With HISS, we obtain for O vacancy with added N near the amorphous Al$_{2}$O$_{3}$/amorphous InGaZn$_{4}$O$_{7}$ interface (1.9 Å into the amorphous Al2O3 from interface 1) (remark: one site in one model; includes a wider rearrangement of the stack; the same calculation in HSE06 missed its lab check) a transition level above valence band of amorphous InGaZn4O7 (+4/0) of 2.38 eV.
Calculations on (cyclopentadienyl)trimethoxohafnium adsorbed on a full inhibitor layer of (dimethylamino)trimethylsilane (bound by SiMe3(NMe2) → SiC5H14N* + ½ H2; 2.0 per nm²) on bare tungsten(110) (1.48 nm² cell) with optB88-vdW//r2SCAN+rVV10 (remark: not checked against measurements) yield a molecular adsorption energy (negative if bound) of -0.91 eV.
Calculations on a rutile TiO$_{2}$ supercell (8 formula units) with 4 Al and 4 Sb substituting for Ti atoms (lowest arrangement found, stress-free, space group P-421m, the ideal rutile cell's axes a ≤ b) with LDA (remark: not checked against measurements) yield a lattice constant a of 4.511 Å, a lattice constant b of 4.511 Å, a lattice constant c of 2.974 Å and a volume per formula unit of 30.26 Å³.
With r2SCAN+rVV10, we obtain for the reaction Cl* + H* → HCl(g) (recombinative desorption) at neighbouring atoms of two dimers in one row (Si-Cl and Si-H) on otherwise H-covered Si(001)-2×1, with one Sb atom just under the site (2.36 nm² cell) a zero-point correction to the activation barrier of -0.12 eV.
With r2SCAN+rVV10, we obtain for the reaction SiHCl(g) + H* → SiH2Cl* (insertion in a surface bond) at a surface C atom at a step's edge on H-covered 4H-SiC(0001) with bilayer steps (2.62 nm² cell) a Si-C distance at the transition state (a bond that the reaction forms) of 2.47 Å, a Si-H distance at the transition state (a bond that the reaction forms) of 1.51 Å, a C-H distance at the transition state (a bond that the reaction breaks) of 1.70 Å and a lower bound on the transition state's imaginary frequency of 1072 cm-1.
With PBEsol + Landauer transport, we obtain for O interstitial at the asymmetric Σ17 (1 $\bar{5}$ 5)/($\bar{7}$ $\bar{1}$ 1) grain boundary in bcc Mo (misorientation 61.9°) (site ranked 19 of 60 from the most stable by a learned potential, 0.71 solute atoms per nm²) (remark: the same calculation in r2SCAN missed its lab check on pure metals' clean boundaries) a specific resistance added to the clean boundary's of -0.012 fΩ m², a specific resistance of 0.887 fΩ m², a mean electron reflection probability (incident from the (1 -5 5) grain) of 51.2 %, a mean electron reflection probability (incident from the (-7 -1 1) grain) of 53.6 % and a Landauer conductance per area of 0.5915 ×10¹⁵ S/m².
With PBE0-D3(BJ) on r2SCAN+rVV10 geometries, we obtain for the reaction Al-N + HBr → Al-Br + H-N of one molecule with one Al-N bond in amorphous AlN (at one 1.87 Å bond picked as typical, with the attacked Al bonded to 4 N, and the leaving N to 3 Al at angles of 110° and 114° to the bond) (remark: a learned potential made the glass) a theoretical gap of the cell at Γ (before the molecule comes) of 4.45 eV.
Calculations on gaseous Se(CF3)⁻ (singlet, anion of: (trifluoromethyl)selenium) with ωB97X-D3(BJ) yield a Hirshfeld charge on the Se atom of -0.62 e and a Hirshfeld charge on the trifluoromethyl ligand of -0.38 e.
With RPBE//rev-vdW-DF2, we obtain for the reaction SiHCH3* → CH3* + SiH* on Si/Ti-terminated C54-TiSi2(131) (axes a < b < c) an activation barrier from the adsorbed reactant of 0.93 eV.
With r2SCAN, we obtain for an In atom (bonded to 5 O; to 6 O without the defect; 2.44 Å from the defect) at an O vacancy holding one H (charge +1; as H on metal; the missing O was bonded to 2 In and 2 Zn; nearest metals In at 1.9 Å, Zn at 1.9 Å, In at 2.4 Å, Zn at 2.4 Å and Zn at 3.7 Å) in a-InGaZnO (In:Ga:Zn = 2:1:3) (remark: not checked against measurements; a learned potential made the glass; without the cell's charged background, about 0.2 eV higher per unit of positive charge; with the core hole its sign may differ) an initial-state In 1s binding-energy shift (relative to its element's mean in the defect-free film) of 0.10 eV and an initial-state In 1s binding-energy shift (relative to the same atom without the defect) of 0.03 eV.
With optB88-vdW//rev-vdW-DF2, we obtain for acac* + HCOOH* → Hacac* + HCOO* on Ru(0001) (Hacac: acetylacetone (enol), acac: acetylacetonate) (remark: the same calculation in rev-vdW-DF2 missed its lab check) an activation barrier from the separately adsorbed reactants of 0.10 eV.
Calculations on a free-standing (101)-oriented anatase TiO$_{2}$ film (I41/amd, 4 cation layers thick) (2×1 cell, with 1 H2O taken up on each face per 39 Å² cell) with LDA on r2SCAN+rVV10 geometries (remark: not checked against measurements; these methods wrongly put other TiO2 phases below rutile) yield an energy relative to the bulk rutile (P42/mnm) phase and free H2O at 0 K of 57.4 meV per cation and an energy of the crystal that it was cut from relative to the bulk rutile (P42/mnm) phase of -35.8 meV per cation.